r2SCAN+rVV10 run on α-cristobalite SiO₂(101) surface with 4.9 single silanol groups per nm², band of the antisymmetric Ru-C stretch of C bonded to O and Ru (one mode per cell) at the reacting site after the step O-H* + RuCpEt(CO)2 → O-Ru(C5H5)(CO)2* + C2H6, cell area 1.6 nm² (remark: the product may have lower forms) finished: average bond length for the stretching mode = 1.863 Å, bond-parallel Cartesian force constant k∥ between the two bonded atoms = 12.4 eV/Å², fraction of the band's vibrational character from the assigned motion = 65 %
rev-vdW-DF2 run on Si(100)-(2×1):H with one H bonded to each Si of every dimer, band of the C-C stretch of CH3 bonded to C (mixed with the skeletal bend at C bonded to three C and Hf; 2 modes per cell) at the reacting site after the step Si-H* + Hf(MeCp)2Me(OMe) → Si-Hf(MeCp)2(OMe)* + CH4, cell area 1.2 nm² (remark: the product may have lower forms) finished: average bond length for the stretching mode = 1.497 Å